Task: estimate the LDA result for ordered Mg0.5Zn0.5Cu (space group Fm-3m).
Answer: second-order elastic constant C44 85.12 GPa and Poisson's ratio (Voigt–Reuss–Hill average) 0.344

Q: What does HISS give for LaAgTe (space group P4/nmm) (+1.5% uniaxial strain along [100]) (remark: without LO-TO splitting)?
A: The highest phonon wavenumber at q = 0 (without LO–TO splitting) is 144 cm^-1.

Q: What does SG4 give for Ca2AsPS6 (space group R3)?
A: The hole effective mass (harmonic mean over directions) is 1.691 m_0.

Task: estimate the HSE06 result for CuAl2-type Ta2Ni (space group I4/mcm) (+1.5% biaxial strain in the (001) plane).
Answer: density of states N(E) averaged over approximately EF ± 0.2 eV 0.701 states/eV per atom, strain energy 9.701 meV per atom and mean in-plane stress (negative in compression) 6.586 GPa

Q: What does HSE06 give for InAl3P2As2 (space group P3m1)?
A: The calculated minimum direct band gap is 2.424 eV.

Q: What does PBEsol give for Hf2SiC (space group P63/mmc) (on the lattice of Hf2SiN)?
A: The lowest zone-centre optic mode frequency (negative when imaginary) is 69.29 cm^-1.

Task: estimate the DD-RSH-CAM result for Y2In2Se5S (space group Cm) (-3% uniaxial strain along [001]).
Answer: calculated band gap Eg 1.48 eV

Q: What does SCAN give for TaNi2Cu (space group Pmmm) (remark: doubtful: it includes the strain energy of another functional's geometry)?
A: The heat of formation is -0.11 eV per atom.